DFT results

DD-PBE0 on HSE06 geometries run on wurtzite AlN, Na on the Al site, charge 0, spin 1, about Cs symmetry, nucleus: Na with 4 N at 2.15 to 2.21 Å, part of the defect, 2.21 Å from the atom with the most spin finished: quadrupole coupling eQVzz/h of ²³Na = -5.66 MHz, net spin on the atom (in its Voronoi cell) = 0.058 electrons
DD-PBE0 on HSE06 geometries run on C [Fd-3m], Na at a substitutional site, charge 0, spin 3/2, about Td symmetry, nucleus: Na with 12 C at 1.90 to 2.57 Å, part of the defect, 1.9 Å from the atom with the most spin finished: quadrupole coupling eQVzz/h of ²³Na = 0.00 MHz, net spin on the atom (in its Voronoi cell) = 0.156 electrons
DD-PBE0 on HSE06 geometries run on α-quartz SiO2 [P3221], Ge on Si's site next to interstitial Na, charge 0, spin 1/2, about C1 symmetry, nucleus: Na with 6 O at 2.19 to 2.41 Å, part of the defect, 2.76 Å from the atom with the most spin (remark: this charge is never the stable one) finished: quadrupole coupling eQVzz/h of ²³Na = -3.78 MHz, net spin on the atom (in its Voronoi cell) = 0.001 electrons